Calculated properties

Within r²SCAN, tetragonal IrCo2Pt(100) surface [P4/nmm, tetragonal] (3.7 Å thick film) is found to have a work function of 5.03 eV.
Within HSEsol, hexagonal Ti3AsSe3(10-10) surface [P63/m, hexagonal] (8.5 Å thick film) is found to have a work function of 4.56 eV.
cubic Pu3Ga(111) surface [Pm-3m, cubic] (7.7 Å thick film) was studied in LDA (remark: not the ground state), where its work function equals 3.59 eV.
tetragonal CaLa2Pt2(100) surface [P4/mbm, tetragonal] (7.9 Å thick film) was studied in r²SCAN, where its work function equals 2.71 eV.
The (11-20) surface of BaIr2PdGa4 [R-3m] (8.5 Å film) was studied in GGA-PBEsol, where its work function equals 3.96 eV.
Within r²SCAN, tetragonal Ta2NbAl2(100) surface [P4/mbm, tetragonal] (13.9 Å thick film) is found to have a work function of 4.33 eV.
Within r²SCAN, orthorhombic LaZrCu(001) surface [Cmcm, orthorhombic] (12.3 Å thick film) is found to have a work function of 3.44 eV.
Within GGA-PBEsol, orthorhombic RuCo2Ni2Al5(010) surface [Amm2, orthorhombic] (8.0 Å thick film) is found to have a work function of 4.92 eV.
monoclinic Ni7Al3(010) surface [C2/m, monoclinic] (3.6 Å thick film) was studied in HSE, where its work function equals 4.63 eV.
The (110) surface of YTi2Co3 [P4/mmm] (8.4 Å film) was studied in GGA-PBEsol, where its work function equals 3.71 eV.
Within r²SCAN+SOC, monoclinic Ta5Pt(110) surface [C2/m, monoclinic] (9.5 Å thick film) is found to have a work function of 3.70 eV.
tetragonal Ba2AgO4(001) surface [I4/mmm, tetragonal] (12.9 Å thick film) was studied in MS-PBEl, where its work function equals 3.15 eV.
Within LDA, a nanosheet of rhombohedral InVCGe [R3m, rhombohedral] (1L nanosheet) (remark: doubtful) is found to have a work function of 4.10 eV.
Within r²SCAN, a slab model of the (100) surface of HfGeTe (~10 Å thick, outermost Ge replaced by Pb) is found to have a work function of 4.28 eV.
trigonal Pt2PdSn6(10-10) surface [P-3m1, trigonal] (3.9 Å thick film) was studied in LDA, where its work function equals 4.75 eV.
rhombohedral CaCu2Si(10-10) surface [R-3m, rhombohedral] (7.1 Å thick film) was studied in SCAN+rVV10, where its work function equals 3.90 eV.
rhombohedral Ti2V2C3N(11-20) surface [R-3m, rhombohedral] (5.9 Å thick film) was studied in r²SCAN, where its work function equals 3.98 eV.
cubic SrCaAuAg(110) surface [F-43m, cubic] (7.9 Å thick film) was studied in MS0, where its work function equals 2.67 eV.
The (010) surface of Sc2Pt4AlGe [Amm2] (5.3 Å film) was studied in optB88-vdW, where its work function equals 3.99 eV.
Within GGA-PBEsol, the (10-10) surface of Nb2NiAl3 [P63/mmc] (13.3 Å film) is found to have a work function of 4.14 eV.
Within HSE, tetragonal BaRhIrSn2(100) surface [P4/nmm, tetragonal] (6.9 Å thick film) is found to have a work function of 3.52 eV.
The (100) surface of MgMnP [P4/nmm] (3.7 Å film) was studied in HSE, where its work function equals 3.98 eV.
Within GGA-PBEsol, the (11-20) surface of V4InC2As [P-6m2] (6.0 Å film) is found to have a work function of 4.13 eV.
The (10-10) surface of Mg2Ga [R32] (6.2 Å film) was studied in HSE12, where its work function equals 3.53 eV.